- amorphous Ga-Zn oxide (Ga:Zn = 1:1), O atom (bonded to 1 Ga and 2 Zn; 3.10 Å from the defect) at an O vacancy (charge +2; the missing O was bonded to 1 Ga and 2 Zn; nearest metals Zn at 1.9 Å, Ga at 2.4 Å, Zn at 2.4 Å, Ga at 2.7 Å and Zn at 2.8 Å): r2SCAN (remark: not checked against measurements; a learned potential made the glass; without the cell's charged background, about 0.2 eV higher per unit of positive charge; with the core hole its sign may differ) initial-state ΔBE(O 1s) vs. the O mean in the defect-free film -0.43 eV, initial-state ΔBE(O 1s) vs. the same atom without the defect -0.36 eV
- amorphous GaZnO_x (Ga/Zn = 1/5), O atom (bonded to 4 Zn; 2.77 Å from the defect) at an O vacancy holding one H (charge +1; as H on metal; the missing O was bonded to 4 Zn; nearest metals Zn at 1.9 Å, Zn at 2.0 Å, Zn at 2.0 Å, Zn at 2.4 Å and Zn at 3.1 Å): r2SCAN (remark: not checked against measurements; a learned potential made the glass; without the cell's charged background, about 0.2 eV higher per unit of positive charge; with the core hole its sign may differ) initial-state ΔBE(O 1s) vs. the O mean in the defect-free film 0.06 eV, initial-state ΔBE(O 1s) vs. the same atom without the defect 0.20 eV
- amorphous GaZnO_x (Ga/Zn = 2/1), O atom (bonded to 2 Ga and 1 Zn; 2.60 Å from the defect) at interstitial H (charge -1; as a hydroxyl; nearest metals Ga at 2.4 Å, Ga at 2.6 Å, Ga at 2.9 Å, Zn at 3.0 Å and Ga at 3.1 Å): r2SCAN (remark: not checked against measurements; a learned potential made the glass; metals trap two of the electrons; without the cell's charged background, about 0.2 eV higher per unit of positive charge; with the core hole its sign may differ) initial-state ΔBE(O 1s) vs. the O mean in the defect-free film -0.17 eV, initial-state ΔBE(O 1s) vs. the same atom without the defect -0.52 eV
- a-In–Ga–Zn–O with cation ratio In:Ga:Zn = 4:2:3, O atom (bonded to 1 In and 3 Zn; 2.91 Å from the defect) at interstitial H (charge -1; as H on metal; nearest metals Zn at 1.6 Å, In at 2.0 Å, Zn at 2.7 Å, Zn at 2.8 Å and Zn at 3.1 Å): r2SCAN (remark: not checked against measurements; a learned potential made the glass; usually not the lowest form at this charge; includes a lasting rearrangement of the glass; without the cell's charged background, about 0.2 eV higher per unit of positive charge; with the core hole its sign may differ) initial-state ΔBE(O 1s) vs. the O mean in the defect-free film -0.33 eV, initial-state ΔBE(O 1s) vs. the same atom without the defect -0.17 eV
- amorphous InGaO_x (In/Ga = 2/1), O atom (bonded to 2 In and 2 Ga; 2.88 Å from the defect) at an O vacancy holding one H (charge +1; as H on metal; the missing O was bonded to 2 In and 2 Ga; nearest metals In at 1.9 Å, Ga at 2.0 Å, In at 2.1 Å, Ga at 2.9 Å and Ga at 3.6 Å): r2SCAN (remark: not checked against measurements; a learned potential made the glass; includes a lasting rearrangement of the glass; without the cell's charged background, about 0.2 eV higher per unit of positive charge; with the core hole its sign may differ) initial-state ΔBE(O 1s) vs. the O mean in the defect-free film 0.72 eV, initial-state ΔBE(O 1s) vs. the same atom without the defect -0.06 eV
- amorphous InZnO_x (In/Zn = 1/5), O atom (bonded to 1 In and 3 Zn; 3.16 Å from the defect) at an O vacancy (charge +2; the missing O was bonded to 4 Zn; nearest metals Zn at 2.1 Å, Zn at 2.4 Å, Zn at 2.5 Å, Zn at 3.1 Å and Zn at 3.2 Å): r2SCAN (remark: not checked against measurements; a learned potential made the glass; includes a lasting rearrangement of the glass; without the cell's charged background, about 0.2 eV higher per unit of positive charge; with the core hole its sign may differ) initial-state ΔBE(O 1s) vs. the O mean in the defect-free film 0.09 eV, initial-state ΔBE(O 1s) vs. the same atom without the defect -0.14 eV
- amorphous In-Zn oxide (In:Zn = 2:1), O atom (bonded to 2 In and 2 Zn; 3.03 Å from the defect) at interstitial H (charge -1; as H on metal; nearest metals Zn at 1.6 Å, Zn at 2.2 Å, Zn at 2.7 Å, In at 2.8 Å and Zn at 3.0 Å): r2SCAN (remark: not checked against measurements; a learned potential made the glass; usually not the lowest form at this charge; includes a lasting rearrangement of the glass; without the cell's charged background, about 0.2 eV higher per unit of positive charge; with the core hole its sign may differ) initial-state ΔBE(O 1s) vs. the O mean in the defect-free film -0.24 eV, initial-state ΔBE(O 1s) vs. the same atom without the defect -0.11 eV
- amorphous In-Zn oxide (In:Zn = 1:3), O atom (neighbours Zn at 1.90 Å (which has 4 O), Zn at 1.94 Å (4 O), Zn at 1.98 Å (4 O), Zn at 2.25 Å (5 O); 2.56 Å from the defect) at interstitial H (charge -1; as H on metal; nearest metals In at 1.8 Å, Zn at 2.5 Å, Zn at 2.6 Å, Zn at 2.7 Å and Zn at 3.2 Å): r2SCAN (remark: not checked against measurements; a learned potential made the glass; usually not the lowest form at this charge; without the cell's charged background, about 0.2 eV higher per unit of positive charge; with the core hole its sign may differ) initial-state ΔBE(O 1s) vs. the O mean in the defect-free film -0.70 eV, initial-state ΔBE(O 1s) vs. the same atom without the defect -0.93 eV
- a-In–Ga–Zn–O with cation ratio In:Ga:Zn = 1:3:6, O atom (bonded to 1 Ga and 2 Zn; 3.11 Å from the defect) at an O vacancy holding two H (charge +2; as one H on metal and a hydroxyl; the missing O was bonded to 1 Ga and 3 Zn; nearest metals Ga at 1.6 Å, Zn at 2.1 Å, Zn at 2.1 Å, Zn at 2.6 Å and In at 3.4 Å): r2SCAN (remark: not checked against measurements; a learned potential made the glass; without the cell's charged background, about 0.2 eV higher per unit of positive charge; with the core hole its sign may differ) initial-state ΔBE(O 1s) vs. the O mean in the defect-free film -0.14 eV, initial-state ΔBE(O 1s) vs. the same atom without the defect 0.08 eV
- Ga2O3 in the amorphous state, O atom (bonded to 2 Ga; 2.00 Å from the defect) at interstitial H (charge -1; as a hydroxyl; nearest metals Ga at 2.4 Å, Ga at 2.6 Å, Ga at 3.0 Å, Ga at 3.4 Å and Ga at 3.4 Å): r2SCAN (remark: not checked against measurements; a learned potential made the glass; metals trap two of the electrons; includes a lasting rearrangement of the glass; without the cell's charged background, about 0.2 eV higher per unit of positive charge; with the core hole its sign may differ) initial-state ΔBE(O 1s) vs. the O mean in the defect-free film -0.65 eV, initial-state ΔBE(O 1s) vs. the same atom without the defect 0.10 eV
- a-In–Ga–Zn–O with cation ratio In:Ga:Zn = 3:2:1, O atom (bonded to 2 In and 1 Ga; to 2 In and 2 Ga without the defect; 2.67 Å from the defect) at an O vacancy (charge +2; the missing O was bonded to 2 In, 1 Ga and 1 Zn; nearest metals Ga at 2.0 Å, In at 2.1 Å, Zn at 2.2 Å, In at 2.2 Å and In at 3.4 Å): r2SCAN (remark: not checked against measurements; a learned potential made the glass; without the cell's charged background, about 0.2 eV higher per unit of positive charge; with the core hole its sign may differ) initial-state ΔBE(O 1s) vs. the O mean in the defect-free film -0.25 eV, initial-state ΔBE(O 1s) vs. the same atom without the defect -0.10 eV
- a-In–Ga–Zn–O with cation ratio In:Ga:Zn = 1:1:2, O atom (bonded to 2 In and 2 Zn; 3.20 Å from the defect) at an O vacancy holding one H (charge -1; as H on metal; the missing O was bonded to 2 In and 2 Zn; nearest metals Zn at 1.7 Å, Zn at 2.0 Å, In at 2.1 Å, In at 2.1 Å and In at 3.1 Å): r2SCAN (remark: not checked against measurements; a learned potential made the glass; it may ionize in a larger cell; metals trap two of the electrons, and in HSE06 such forms are almost never as stable as charge +1; without the cell's charged background, about 0.2 eV higher per unit of positive charge; with the core hole its sign may differ) initial-state ΔBE(O 1s) vs. the O mean in the defect-free film -0.42 eV, initial-state ΔBE(O 1s) vs. the same atom without the defect -0.24 eV
- amorphous In-Ga oxide (In:Ga = 1:1), O atom (bonded to 3 In; 2.83 Å from the defect) at an O vacancy (charge +2; the missing O was bonded to 1 In and 2 Ga; nearest metals In at 2.2 Å, Ga at 2.4 Å, Ga at 2.8 Å, In at 2.9 Å and In at 3.4 Å): r2SCAN (remark: not checked against measurements; a learned potential made the glass; includes a lasting rearrangement of the glass; without the cell's charged background, about 0.2 eV higher per unit of positive charge; with the core hole its sign may differ) initial-state ΔBE(O 1s) vs. the O mean in the defect-free film -0.14 eV, initial-state ΔBE(O 1s) vs. the same atom without the defect 0.29 eV
- a-In–Ga–Zn–O with cation ratio In:Ga:Zn = 4:1:1, O atom (bonded to 3 In and 1 Zn; 2.53 Å from the defect) at an O vacancy (charge +2; the missing O was bonded to 4 In; nearest metals In at 2.2 Å, In at 2.5 Å, In at 2.5 Å, In at 2.6 Å and In at 3.1 Å): r2SCAN (remark: not checked against measurements; a learned potential made the glass; without the cell's charged background, about 0.2 eV higher per unit of positive charge; with the core hole its sign may differ) initial-state ΔBE(O 1s) vs. the O mean in the defect-free film 0.92 eV, initial-state ΔBE(O 1s) vs. the same atom without the defect 0.55 eV
- a-In–Ga–Zn–O with cation ratio In:Ga:Zn = 5:1:6, O atom (bonded to 2 In and 2 Zn; 2.30 Å from the defect) at an O vacancy with one H 2.5 Å away (charge -1; as H on metal; the missing O was bonded to 2 In and 2 Zn; the metals nearest to the vacant site are In at 1.6 Å, In at 1.9 Å, In at 2.5 Å, Zn at 2.5 Å and Zn at 2.8 Å): r2SCAN (remark: not checked against measurements; a learned potential made the glass; it may ionize in a larger cell; metals trap two of the electrons, and in HSE06 such forms are almost never as stable as charge +1; includes a lasting rearrangement of the glass; without the cell's charged background, about 0.2 eV higher per unit of positive charge; with the core hole its sign may differ) initial-state ΔBE(O 1s) vs. the O mean in the defect-free film 0.10 eV, initial-state ΔBE(O 1s) vs. the same atom without the defect 0.24 eV
- amorphous GaZnO_x (Ga/Zn = 1/2), O atom (bonded to 1 Ga and 2 Zn; 3.35 Å from the defect) at an O vacancy holding one H (charge +1; as H on metal; the missing O was bonded to 4 Zn; nearest metals Zn at 1.7 Å, Zn at 2.0 Å, Zn at 2.2 Å, Zn at 2.7 Å and Zn at 3.2 Å): r2SCAN (remark: not checked against measurements; a learned potential made the glass; without the cell's charged background, about 0.2 eV higher per unit of positive charge; with the core hole its sign may differ) initial-state ΔBE(O 1s) vs. the O mean in the defect-free film -0.11 eV, initial-state ΔBE(O 1s) vs. the same atom without the defect 0.04 eV
- a-In–Ga–Zn–O with cation ratio In:Ga:Zn = 2:1:2, O atom (bonded to 1 In and 2 Zn; 2.72 Å from the defect) at interstitial H (charge -1; as a hydroxyl; nearest metals Zn at 2.6 Å, Zn at 2.7 Å, In at 2.7 Å, Ga at 3.0 Å and Zn at 3.2 Å): r2SCAN (remark: not checked against measurements; a learned potential made the glass; it may ionize in a larger cell; metals trap two of the electrons, and in HSE06 such forms are almost never as stable as charge +1; includes a lasting rearrangement of the glass; without the cell's charged background, about 0.2 eV higher per unit of positive charge; with the core hole its sign may differ) initial-state ΔBE(O 1s) vs. the O mean in the defect-free film -0.20 eV, initial-state ΔBE(O 1s) vs. the same atom without the defect -0.43 eV
- amorphous InZnO_x (In/Zn = 1/1), O atom (bonded to 1 In and 2 Zn; 3.41 Å from the defect) at interstitial H (charge +1; as a hydroxyl; nearest metals Zn at 2.5 Å, Zn at 2.5 Å, In at 2.7 Å, In at 3.0 Å and In at 3.0 Å): r2SCAN (remark: not checked against measurements; a learned potential made the glass; without the cell's charged background, about 0.2 eV higher per unit of positive charge; with the core hole its sign may differ) initial-state ΔBE(O 1s) vs. the O mean in the defect-free film -0.26 eV, initial-state ΔBE(O 1s) vs. the same atom without the defect 0.09 eV
- amorphous InGaZnO4 with a low mass density of 5.53 g cm⁻³, O atom (bonded to 2 In and 1 Zn; 3.62 Å from the defect) at interstitial H (charge +1; as a hydroxyl; nearest metals Ga at 2.3 Å, Zn at 2.3 Å, Zn at 2.7 Å, Ga at 2.8 Å and In at 3.0 Å): r2SCAN (remark: not checked against measurements; a learned potential made the glass; without the cell's charged background, about 0.2 eV higher per unit of positive charge; with the core hole its sign may differ) initial-state ΔBE(O 1s) vs. the O mean in the defect-free film -0.03 eV, initial-state ΔBE(O 1s) vs. the same atom without the defect 0.49 eV
- amorphous InGaO_x (In/Ga = 1/2), O atom (bonded to 3 Ga; 2.84 Å from the defect) at an O vacancy holding two H (charge 0; as two H on metals; the missing O was bonded to 3 Ga; nearest metals Ga at 1.9 Å, Ga at 2.3 Å, Ga at 2.4 Å, Ga at 2.9 Å and Ga at 3.0 Å): r2SCAN (remark: not checked against measurements; a learned potential made the glass; with the core hole its sign may differ) initial-state ΔBE(O 1s) vs. the O mean in the defect-free film 0.12 eV, initial-state ΔBE(O 1s) vs. the same atom without the defect -0.07 eV
- amorphous In-Ga oxide (In:Ga = 3:1), O atom (bonded to 2 In and 1 Ga; 2.65 Å from the defect) at interstitial H (charge +1; as a hydroxyl; nearest metals Ga at 2.2 Å, In at 2.6 Å, In at 3.0 Å, Ga at 3.1 Å and In at 3.2 Å): r2SCAN (remark: not checked against measurements; a learned potential made the glass; without the cell's charged background, about 0.2 eV higher per unit of positive charge; with the core hole its sign may differ) initial-state ΔBE(O 1s) vs. the O mean in the defect-free film 0.01 eV, initial-state ΔBE(O 1s) vs. the same atom without the defect 0.11 eV
- amorphous InGaO_x (In/Ga = 1/5), O atom (bonded to 3 Ga; 2.88 Å from the defect) (the lower in shift of 2 such) at an O vacancy holding two H (charge 0; as two H on metals; the missing O was bonded to 3 Ga; nearest metals Ga at 1.9 Å, Ga at 1.9 Å, Ga at 2.1 Å, Ga at 3.1 Å and Ga at 3.6 Å): r2SCAN (remark: not checked against measurements; a learned potential made the glass; with the core hole its sign may differ) initial-state ΔBE(O 1s) vs. the O mean in the defect-free film -0.05 eV, initial-state ΔBE(O 1s) vs. the same atom without the defect -0.12 eV
- amorphous In-Ga-Zn oxide (In:Ga:Zn = 1:3:2), O atom (bonded to 3 In and 1 Zn; 3.64 Å from the defect) at interstitial H (charge -1; as a hydroxyl; nearest metals Ga at 2.5 Å, Zn at 2.5 Å, Zn at 2.6 Å, Ga at 2.7 Å and In at 2.9 Å): r2SCAN (remark: not checked against measurements; a learned potential made the glass; metals trap two of the electrons, and in HSE06 such forms are almost never as stable as charge +1; includes a lasting rearrangement of the glass; without the cell's charged background, about 0.2 eV higher per unit of positive charge; with the core hole its sign may differ) initial-state ΔBE(O 1s) vs. the O mean in the defect-free film -0.14 eV, initial-state ΔBE(O 1s) vs. the same atom without the defect 0.09 eV
- a-In–Ga–Zn–O with cation ratio In:Ga:Zn = 2:1:3, O atom (bonded to 2 In and 2 Zn; to 1 In and 3 Zn without the defect; 2.80 Å from the defect) at interstitial H (charge -1; as H on metal; nearest metals Zn at 1.7 Å, Zn at 1.7 Å, Zn at 2.6 Å, Zn at 2.7 Å and Zn at 3.0 Å): r2SCAN (remark: not checked against measurements; a learned potential made the glass; usually not the lowest form at this charge; includes a lasting rearrangement of the glass; without the cell's charged background, about 0.2 eV higher per unit of positive charge; with the core hole its sign may differ) initial-state ΔBE(O 1s) vs. the O mean in the defect-free film -0.81 eV, initial-state ΔBE(O 1s) vs. the same atom without the defect -0.05 eV